WF6 adsorbed on a full inhibitor layer of bis(dimethylamino)dimethylsilane (bound by SiMe2(NMe2)2 + H* → SiC4H12N* + C2H7N; 2.1 per nm²), less one molecule per cell, on a-SiO₂ with an OH site density of 4.1 sites/nm² (1.45 nm² supercell, gas pressure 10 Pa) was studied in transition-state theory on rev-vdW-DF2//r²SCAN+rVV10 (remark: not checked against measurements; one patch of a glass that a learned potential made; the reference layer relaxed to a lower form; the slab has a lower form; with estimated vibrations), where its lg θ_eq for molecular adsorption at 400 °C, with no reactions considered equals -10.1. Within transition-state theory on rev-vdW-DF2//r²SCAN+rVV10, (cyclopentadienyl)tris(dimethylamido)hafnium adsorbed on a full inhibitor layer of 2,2,6,6-tetramethyl-3,5-heptanedione (enol) (bound by Hthd → C11H19O2* + ½ H2; 1.3 per nm²), less one molecule per cell, on clean (110) facet of W (1.48 nm² supercell, gas pressure 10 Pa) (remark: not checked against measurements; with estimated vibrations) is found to have a lg θ_eq for molecular adsorption at 250 °C, with no reactions considered of 0.0. Dichlorobis(cyclopentadienyl)hafnium adsorbed on a full inhibitor layer of acetylacetone (enol) (bound by Hacac + NH2* → C5H7O2* + NH3; 3.4 per nm²), less one molecule per cell, on a-Si₃N₄ with an areal density of 4.3 per nm² for NH₂ and 4.3 per nm² for NH (1.16 nm² supercell, gas pressure 10 Pa) was studied in transition-state theory on rev-vdW-DF2//r²SCAN+rVV10 (remark: not checked against measurements; one patch of a glass that a learned potential made; the slab has a lower form; with estimated vibrations), where its lg θ_eq for molecular adsorption at 250 °C, with no reactions considered equals -5.9. Within transition-state theory on rev-vdW-DF2//r²SCAN+rVV10, bis(ethylcyclopentadienyl)ruthenium adsorbed on a full inhibitor layer of hexafluoroacetylacetone (enol) (bound by Hhfac → C5HO2F6* + ½ H2; 2.5 per nm²) on clean (0001) facet of Ru (1.57 nm² supercell, gas pressure 10 Pa) (remark: not checked against measurements; with estimated vibrations) is found to have a lg θ_eq for molecular adsorption at 250 °C, with no reactions considered of -9.3.